When the gas-phase reaction YCp2I → YCp2 + I is calculated with CCSD(T)//PBE0-D3(BJ) (remark: not checked against measurements; the program warned about an electronic state), the bond dissociation enthalpy, ΔH_298 is 406.5 kJ/mol. We ran r2SCAN-D4//PBE0-D3(BJ) on the gas-phase reaction Cu(OH) → Cu + OH (remark: not checked against measurements) and found that its bond dissociation enthalpy, ΔH_298 is 314.4 kJ/mol. We ran PBE0-D3(BJ) on the gas-phase reaction Cu(acac)(PMe3) → Cu(acac) + PMe3 (acac: acetylacetonato) (remark: this method missed its lab check) and found that its bond dissociation enthalpy, ΔH_298 is 177.7 kJ/mol and its reaction entropy ΔS_r (298 K, 1 bar) is 146 J/(mol K). When the gas-phase reaction NbCl5(SMe2) → NbCl5 + Me2S is calculated with ωB97M(2)//PBE0-D3(BJ) (remark: not checked against measurements), the bond dissociation enthalpy, ΔH_298 is 88.8 kJ/mol. When the gas-phase reaction TiCpH3 → TiCpH2 + H is calculated with CCSD(T)//PBE0-D3(BJ) (remark: not checked against measurements), the bond dissociation enthalpy, ΔH_298 is 245.3 kJ/mol. We ran ωB97M-V//PBE0-D3(BJ) on the gas-phase reaction ScCp2Cl → ScCp2 + Cl (remark: not checked against measurements) and found that its bond dissociation enthalpy, ΔH_298 is 484.4 kJ/mol, its ΔG (298 K, 1 bar) is 442 kJ/mol, its ΔG (500 K, 1 bar) is 414 kJ/mol and its ΔG (700 K, 1 bar) is 386 kJ/mol. When the gas-phase reaction TeCl(NMe2) → TeCl + NMe2 is calculated with r2SCAN-D4//PBE0-D3(BJ) (remark: not checked against measurements; spin-orbit coupling is treated only roughly), the bond dissociation enthalpy, ΔH_298 is 176.9 kJ/mol. When the gas-phase reaction NbF4(NEtMe) → NbF4 + NEtMe is calculated with ωB97M-V//PBE0-D3(BJ) (remark: not checked against measurements), the bond dissociation enthalpy, ΔH_298 is 291.1 kJ/mol, the ΔG (298 K, 1 bar) is 236 kJ/mol, the ΔG (500 K, 1 bar) is 196 kJ/mol and the ΔG (700 K, 1 bar) is 157 kJ/mol. We ran r2SCAN-D4//PBE0-D3(BJ) on the gas-phase reaction MoOBr4 → MoOBr3 + Br and found that its bond dissociation enthalpy, ΔH_298 is 159.5 kJ/mol. When the gas-phase reaction SnH2Br2 → SnH2Br + Br is calculated with PBE0-D3(BJ), the bond dissociation enthalpy, ΔH_298 is 321.0 kJ/mol and the reaction entropy ΔS_r (298 K, 1 bar) is 138 J/(mol K). When the gas-phase reaction FeBr2 → FeBr + Br is calculated with ωB97M-V//PBE0-D3(BJ) (remark: unsure, as CCSD(T) disagrees; a ground state's spin is unsure), the bond dissociation enthalpy, ΔH_298 is 381.6 kJ/mol, the ΔG (298 K, 1 bar) is 344 kJ/mol, the ΔG (500 K, 1 bar) is 318 kJ/mol and the ΔG (700 K, 1 bar) is 291 kJ/mol. When the gas-phase reaction SiF3(OSiMe3) → SiF3 + OSiMe3 is calculated with r2SCAN-D4//PBE0-D3(BJ) (remark: not checked against measurements), the bond dissociation enthalpy, ΔH_298 is 576.4 kJ/mol. We ran CCSD(T)//PBE0-D3(BJ) on the gas-phase reaction Zr(NCO)4 → Zr(NCO)3 + NCO (remark: not checked against measurements) and found that its bond dissociation enthalpy, ΔH_298 is 497.1 kJ/mol. When the gas-phase reaction InMe2(NCO) → InMe2 + NCO is calculated with ωB97M(2)//PBE0-D3(BJ) (remark: not checked against measurements), the bond dissociation enthalpy, ΔH_298 is 412.1 kJ/mol. When the gas-phase reaction Ru(acac)2(CO)2 → Ru(acac)2(CO) + CO (acac: acetylacetonato) is calculated with CCSD(T)//PBE0-D3(BJ), the bond dissociation enthalpy, ΔH_298 is 166.6 kJ/mol. When the gas-phase reaction Y(iBu)3 → Y(iBu)2 + iBu is calculated with ωB97M-V//PBE0-D3(BJ) (remark: not checked against measurements), the bond dissociation enthalpy, ΔH_298 is 299.1 kJ/mol, the ΔG (298 K, 1 bar) is 236 kJ/mol, the ΔG (500 K, 1 bar) is 192 kJ/mol and the ΔG (700 K, 1 bar) is 149 kJ/mol. When the gas-phase reaction In(allyl) → In + allyl is calculated with ωB97M(2)//PBE0-D3(BJ) (remark: not checked against measurements; spin-orbit coupling is treated only roughly), the bond dissociation enthalpy, ΔH_298 is 188.8 kJ/mol. When the gas-phase reaction HfF → Hf + F is calculated with ωB97M-V//PBE0-D3(BJ) (remark: not checked against measurements; spin-orbit coupling is treated only roughly), the bond dissociation enthalpy, ΔH_298 is 646.2 kJ/mol, the ΔG (298 K, 1 bar) is 616 kJ/mol, the ΔG (500 K, 1 bar) is 595 kJ/mol and the ΔG (700 K, 1 bar) is 574 kJ/mol. We ran CCSD(T)//PBE0-D3(BJ) on the gas-phase reaction ScFCl2 → ScCl2 + F (remark: not checked against measurements) and found that its bond dissociation enthalpy, ΔH_298 is 655.0 kJ/mol. We ran ωB97M(2)//PBE0-D3(BJ) on the gas-phase reaction AsH2(SMe) → AsH2 + SMe (remark: not checked against measurements) and found that its bond dissociation enthalpy, ΔH_298 is 243.7 kJ/mol. We ran CCSD(T)//PBE0-D3(BJ) on the gas-phase reaction GaH2(SiMe3) → GaH2 + SiMe3 (remark: not checked against measurements) and found that its bond dissociation enthalpy, ΔH_298 is 291.6 kJ/mol. We ran ωB97M(2)//PBE0-D3(BJ) on the gas-phase reaction SiMe → Si + Me and found that its bond dissociation enthalpy, ΔH_298 is 292.0 kJ/mol. We ran PBE0-D3(BJ) on the gas-phase reaction Y(EtCp)3 → Y(EtCp)2 + EtCp (remark: not checked against measurements) and found that its bond dissociation enthalpy, ΔH_298 is 379.7 kJ/mol and its reaction entropy ΔS_r (298 K, 1 bar) is 214 J/(mol K). We ran PBE0-D3(BJ) on the gas-phase reaction TeMe(iBu) → TeMe + iBu (remark: spin-orbit coupling is treated only roughly) and found that its bond dissociation enthalpy, ΔH_298 is 212.0 kJ/mol and its reaction entropy ΔS_r (298 K, 1 bar) is 176 J/(mol K).